First-principles data

Crystal; Symmetry; Case; Method; Remark; Result
GaN; -; F at an interstitial site complexed with a Ca substitutional on Ga (F_{i}–Ca_{Ga}), charge -1, spin 1/2, about C1 symmetry, nucleus: N with 3 Ga at 1.89 to 2.04 Å and 1 Ca at 2.40 Å, with the most spin; DD-PBE0 on HSE06 geometries; -; "isotropic ¹⁴N hyperfine coupling a 24.0 MHz; axial ¹⁴N hyperfine coupling b (A∥ = a + 2b) 36.4 MHz; quadrupole coupling eQVzz/h of ¹⁴N 4.13 MHz; net spin on the atom (in its Voronoi cell) 0.765 electrons"
AlN; -; Ti substitutional on Al complexed with a Si substitutional on Al (Ti_{Al}–Si_{Al}), charge +1, spin 1/2, about C1 symmetry, nucleus: N with 3 Al at 1.87 to 1.88 Å and 1 Ti at 2.06 Å, 2.06 Å from the atom with the most spin; DD-PBE0 on HSE06 geometries; -; "isotropic ¹⁴N hyperfine coupling a -2.94 MHz; axial ¹⁴N hyperfine coupling b (A∥ = a + 2b) 1.26 MHz; quadrupole coupling eQVzz/h of ¹⁴N 0.42 MHz; net spin on the atom (in its Voronoi cell) 0.027 electrons"
h-BN; -; Al substitutional on B (Al_{B}), at the measured lattice, charge -1, spin 1/2, about Cs symmetry, nucleus: N with 2 B at 1.41 Å and 1 Al at 1.79 Å, 3.34 Å from the atom with the most spin; HSE06; this charge is never the stable one; "isotropic ¹⁴N hyperfine coupling a 12.0 MHz; axial ¹⁴N hyperfine coupling b (A∥ = a + 2b) 2.60 MHz; quadrupole coupling eQVzz/h of ¹⁴N -2.46 MHz; field-gradient asymmetry η 0.19; net spin on the atom (in its Voronoi cell) 0.050 electrons; net s spin on the atom (in its PAW sphere) 0.004 electrons"
HfZrO4; Pc; N on O's site next to Si on Hf's site, polar orthorhombic phase, Hf and Zr in alternate (001) planes, charge 0, spin 1/2, on the O site with 2 Hf and 1 Zr at a mean 2.11 Å, about C1 symmetry, nucleus: N with 1 Si at 1.83 Å, 1 Hf at 2.25 Å and 1 Zr at 2.32 Å, part of the defect and with the most spin; PBEsol on HSE06 geometries; this charge is never the stable one; "isotropic ¹⁴N hyperfine coupling a 19.5 MHz; axial ¹⁴N hyperfine coupling b (A∥ = a + 2b) 34.5 MHz; quadrupole coupling eQVzz/h of ¹⁴N 4.46 MHz; net spin on the atom (in its Voronoi cell) 0.763 electrons"
MgO; -; Ti substitutional on Mg complexed with a N substitutional on O (Ti_{Mg}–N_{O}), charge -1, spin 1, about C2 symmetry, nucleus: N with 5 Mg at 2.05 to 2.07 Å and 1 Ti at 2.08 Å, part of the defect, 2.08 Å from the atom with the most spin; DD-PBE0 on HSE06 geometries; -; "isotropic ¹⁴N hyperfine coupling a -1.70 MHz; axial ¹⁴N hyperfine coupling b (A∥ = a + 2b) 0.86 MHz; quadrupole coupling eQVzz/h of ¹⁴N 0.55 MHz; net spin on the atom (in its Voronoi cell) 0.030 electrons"
Si2N2O; Cmc21, #36; Cr substitutional on Si (Cr_{Si}), charge 0, spin 1, about C1 symmetry, nucleus: N with 2 Si at 1.71 to 1.72 Å and 1 Cr at 1.82 Å, 1.82 Å from the atom with the most spin; HSE06; -; "isotropic ¹⁴N hyperfine coupling a -5.77 MHz; axial ¹⁴N hyperfine coupling b (A∥ = a + 2b) -0.62 MHz; quadrupole coupling eQVzz/h of ¹⁴N -1.45 MHz; field-gradient asymmetry η 0.07; net spin on the atom (in its Voronoi cell) -0.005 electrons; net s spin on the atom (in its PAW sphere) -0.004 electrons"
beta-Si3N4; P63/m; Ge on Si's site next to Si on N's site, charge +2, spin 1/2, on the N site with 3 Si at a mean 1.74 Å, about Cs symmetry, nucleus: N with 3 Si at 1.72 to 1.79 Å, 2.5 Å from the atom with the most spin, mean of 2 alike; HSE06; -; "isotropic ¹⁴N hyperfine coupling a 10.1 MHz; axial ¹⁴N hyperfine coupling b (A∥ = a + 2b) 1.84 MHz; quadrupole coupling eQVzz/h of ¹⁴N -1.28 MHz; field-gradient asymmetry η 0.54; net spin on the atom (in its Voronoi cell) 0.038 electrons; net s spin on the atom (in its PAW sphere) 0.004 electrons"